When CsCaAt3 in P6_3/mmc is calculated with DFT (r2SCAN), the mean atomic volume is 50.7 Å³ per atom.
We ran SevenNet-0 (machine-learned potential) on LaLu3O6 in Pmn2_1 (+1% biaxial strain in the (100) plane) and found that its mean atomic volume is 13.1 Å³ per atom.
We ran DFT (PBEsol) on Ba2CaB2Se5S in P1 and found that its mean atomic volume is 25.9 Å³ per atom.
We ran DFT (PBEsol) on NbTaC in P2_1/m and found that its mean atomic volume is 13.7 Å³ per atom.